formula & symmetry & functional & optical reflectivity R at 450 nm [%] & optical reflectivity R at 550 nm [%] & optical reflectivity R at 633 nm [%] & optical reflectivity R at 650 nm [%] \\
\hline
Ta-Nb-Os compound Ta$_3$NbOs$_2$ & Cmmm & DFT-r2SCAN & 56 & 59 & 60 & 59 \\
HfTiAuN (hafnium titanium gold nitride) & Cmcm & DFT-r2SCAN & 49 & 51 & 54 & 55 \\
Ba2Ag4SnBi3 & P-4m2 & r²SCAN+rVV10 & 44 & 43 & 39 & 38 \\
NiSiAsO & P4/nmm & DFT-r2SCAN & 45 & 48 & 48 & 48 \\
Pd$_6$In$_2$Sb (palladium indium antimonide) & P$\bar{6}$2m & DFT-r2SCAN & 51 & 60 & 58 & 58 \\
Ba$_2$IrO$_4$ (barium iridium oxide) & I4/mmm & DFT-r2SCAN & 15 & 18 & 14 & 14 \\
MgCoB (magnesium cobalt boride) & P4/nmm & DFT-r2SCAN & 47 & 58 & 57 & 57 \\
Sc-Pt-Ag compound Sc$_2$PtAg & Fm$\bar{3}$m & DFT-r2SCAN & 23 & 35 & 44 & 47 \\